compound; symmetry; theory; calculated direct band gap [eV]
Pb2SnHf3O9; Cmmm; WC; 2.085